First-principles data

At the SCAN+rVV10 level, CuGe3As4 (110) (Pmn21) (10.4 Å thick film) shows an ionization energy of 4.83 eV.
According to LDA, Au2Sn3 (10-11) (R-3c) (8.8 Å thick film) has a density of electronic states g(E) within roughly 0.2 eV on either side of the Fermi level of 0.395 states/eV per atom.